Simulation summary

r²SCAN+U gives K4GeV7O20 (Pc) a V/N of 14.5 Å³/atom.

DFT (r2SCAN) gives Pt8Si3 (I4/mmm) a V/N of 15.9 Å³/atom.